Calculated properties

r²SCAN+rVV10 run on bare Cu(111), Si atom (bonded to N and 3 C) of intact adsorbed trimethyl(pyrrolidino)silane, coverage 0.67 per nm² finished: bond length Si-N = 1.79 Å, shortest bond length Si-C = 1.86 Å, longest bond length Si-C = 1.88 Å, height above the adsorbate-free surface's top heavy atom = 3.6 Å
DFT (r2SCAN) run on wurtzite AlN (space group P63mc), Ge on Al's site next to Si on Al's site, charge -2, Cs symmetry finished: bond length Si-N (the shortest at the defect, 72-site cell, one k-point) = 1.664 Å, net spin moment = 0 μB